First-principles data

compound & symmetry & theory & hole mass (harmonic mean over directions) [m_e] \\
\hline
Sr₂Y₂CuAgSe₆ & Amm2, #38 & r²SCAN & 0.570 \\